RPBE predicts that N2H4 adsorbate on the clean (100) surface of copper (coverage 0.99 × 10¹⁴ cm⁻², molecular state) has a shortest N-Cu bond length between adsorbate and surface of 2.23 Å.